Simulation summary

Q: What does HISS give for In on Hf's site near the interface of amorphous HfO2 on amorphous InGa3Zn2O8 (5.7 Å into the amorphous HfO2 from interface 2, at a site bonded to 7 O) (remark: one site in one model; a metastable level in HSE06; the glass itself may hold the carrier; includes a wider rearrangement of the stack; the same calculation in HSE06 missed its lab check)?
A: The transition level above valence band of amorphous InGa3Zn2O8 (0/-1) is 0.82 eV.

Q: What does TASK give for N on O's site near the interface of amorphous Al2O3 on amorphous InGa3Zn2O8 (0.7 Å into the amorphous Al2O3 from interface 1, at a site bonded to 3 Al) (remark: one site in one model; the same calculation in HSE06 missed its lab check)?
A: The transition level above valence band of amorphous InGa3Zn2O8 (0/-1) is 1.23 eV.